Q: What does r2SCAN give for barium strontium lutetium oxide (BaSr₂Lu₄O₉) (R3, rhombohedral)?
A: The theoretical band gap is 3.9 eV.